DFT results

HSE06+D3 predicts that Hf2SnSSe5 (P3m1) (+2% biaxial strain in the (0001) plane) has a volume per atom of 26.3 Å³/atom.
HSE06 predicts that Ga4B3As7 (R3m) (+1% biaxial strain in the (0001) plane) has a volume per atom of 19.1 Å³/atom.
PET-OMat-S (machine-learned potential) predicts that Sc5SbBi4 (Immm) has a volume per atom of 27.1 Å³/atom.
LDA gives AlCuZr2 (P4/mmm, tetragonal) a volume per atom of 17.0 Å³/atom.
PBEsol gives Al10MoPt2Ta2W (Fmm2, orthorhombic) (under 5 GPa) a volume per atom of 14.7 Å³/atom.
r2SCAN predicts that Ga2In2PSb3 (P3m1, trigonal) (biaxially strained by -2.4% in the (0001) plane) has a volume per atom of 28.7 Å³/atom.
PBEsol gives Cl4Li2Mg (Cmmm, orthorhombic) a volume per atom of 19.0 Å³/atom.
rev-vdW-DF2 gives Au2CaGeS2Se2 (C2, monoclinic) (biaxially strained by -2.4% in the (100) plane) a volume per atom of 24.3 Å³/atom.